First-principles data

Within DFT (PBEsol), a neutral Te vacancy in AgBiTe2 in R-3m (28-atom cell) is found to have a near-Fermi-level density of states (DOS, window half-width ≈ 0.4 eV) of 0.259 states/eV per atom.
Within hybrid DFT (HSE06), a ZrTi2Nb2N5(110) slab in I4mm (4.4 Å film) is found to have a near-Fermi-level density of states (DOS, window half-width ≈ 0.2 eV) of 0.297 states/eV per atom.
Rhodium-site platinum in HfRh2Ga in I4/mmm (1 in 16) was studied in HSE03, where its near-Fermi-level density of states (DOS, window half-width ≈ 0.4 eV) equals 0.241 states/eV per atom.
Within hybrid DFT (HSE06), a neutral N-on-P antisite in InB4N4P in R3m (40-atom cell) is found to have a near-Fermi-level density of states (DOS, window half-width ≈ 0.4 eV) of 0.104 states/eV per atom.